r2SCAN with semicore states run on a-InGaZnO4, In atom (bonded to 6 O at 2.12 to 2.34 Å), defect-free, quenched sample 8 (remark: such values missed their lab check, which had only other elements; a learned potential made the glass) finished: C_Q(¹¹⁵In) = 153 MHz